Computed values

Formula, Space group, Case, Functional, Remark, Result
beryllium zinc telluride (Be₃ZnTe₄), "P-43m, No. 215", -, r2SCAN+D3(BJ)-ATM, -, highest zone-center phonon frequency of the computed cell 502.0 cm^-1; formation energy referenced to the F-43m phases of ZnTe and BeTe 17.49 meV per atom
BaAsO₃, "Fm-3m, No. 225", -, r2SCAN meta-GGA, -, highest zone-center phonon frequency of the computed cell 579.8 cm^-1
AlSeCl, "P-1, No. 2", -, HSE06+D3, -, highest zone-center phonon frequency of the computed cell 566.1 cm^-1
Li2MnSnSe4, I-4, +1.5% biaxial strain in the (001) plane, HSE06 hybrid DFT, -, highest zone-center phonon frequency of the computed cell 337.1 cm^-1; maximum local spin moment 4.541 μ_B; E_strained − E_unstrained 1.114 meV per atom; mean in-plane stress σ∥ (positive = tensile) 0.454 GPa
AlCu₃ intermetallic, "R-3m, No. 166", -, EAM (force field), -, highest zone-center phonon frequency of the computed cell 286.6 cm^-1
Cd₂Hg₃SSeTe₃, "Cm, No. 8", -, r2SCAN meta-GGA, -, highest zone-center phonon frequency of the computed cell 258.9 cm^-1; formation energy referenced to the Cm phases of Cd₅SSeTe₃ and Hg₅SSeTe₃ -2.862 meV per atom
NiPtAu₈ intermetallic, "P4/m, No. 83", -, vdW-DF, -, highest zone-center phonon frequency of the computed cell 153.7 cm^-1
Li3Nb3Fe2OsSn3, Imm2, -, r2SCAN meta-GGA, -, highest zone-center phonon frequency of the computed cell 468.5 cm^-1; formation energy referenced to the F-43m phases of LiNbFeSn and LiNbOsSn 6.871 meV per atom
manganese telluride (MnTe), "Cmc2₁, No. 36", under uniaxial strain of +0.8% in the [100] direction, MACE-MPA-0 (machine-learned potential), -, highest zone-center phonon frequency of the computed cell 171.5 cm^-1
cesium lithium tin bromide (CsLiSnBr₆), "P312, No. 149", -, HSE06 hybrid DFT, -, highest zone-center phonon frequency of the computed cell 250.5 cm^-1
Zn₂SnSeS₃, "Cm, No. 8", -, HSE06 hybrid DFT, -, highest zone-center phonon frequency of the computed cell 350.7 cm^-1; formation energy referenced to the I-42m phases of Zn₂SnSe₄ and Zn₂SnS₄ 2.855 meV per atom
Zr₂Ge₂TeSe, "P4mm, No. 99", -, MACE-MPA-0 (machine-learned potential), doubtful: it relaxed to a cell whose proportions differ from the given one's by over 8%, highest zone-center phonon frequency of the computed cell 223.2 cm^-1